PET-OMat-S (machine-learned potential) predicts that GaAlB2As4 in Imm2 has an E_f of 0.02 eV atom⁻¹. HSE06 hybrid DFT gives Ti2Co4Al3 in P-3m1 an E_f of -0.60 eV atom⁻¹. PET-OMAD-S (machine-learned potential) gives Zr2TaNbGe2 in Immm an E_f of -0.73 eV atom⁻¹. MS2 predicts that HZO (HfZrO4) in I41/a has an E_f of -3.66 eV atom⁻¹. DFT (PBEsol) gives Ni2AuAl in P4/mmm an E_f of -0.36 eV atom⁻¹. RPA@r2SCAN predicts that SrSn2Te3 in Immm (remark: doubtful: it includes the strain energy of another functional's geometry) has an E_f of -0.81 eV atom⁻¹. r2SCAN meta-GGA gives HfNb2MoAs4 in Pmm2 an E_f of -0.73 eV atom⁻¹. r2SCAN+D3(BJ) gives CaH2 in Fm-3m an E_f of -0.67 eV atom⁻¹. As measured, CaH2 (Pnma) has a formation enthalpy of -181.5 kJ/mol (single crystal, 298 K).